## unsupported ultrathin film of rutile-phase TiO2 (P42/mnm) consisting of 6 cation planes parallel to (110), Ca-doped on Ti sites in a 2×1 cell, 1 Ca and 1 O vacancy per 38 Å² cell, bare, dopants in the outermost cation layer
r2SCAN+rVV10 results
remark: not checked against measurements
mean effective co-ordination number of calcium: 6.4
mean Ca bond distance: 2.449 Å
average atoms-in-molecules (AIM) charge on calcium: 1.64 e
minimum distance between Ca and the oxygen vacancy: 1.47 Å
change in bond vectors far from the dopant atoms (mean): 0.02 Å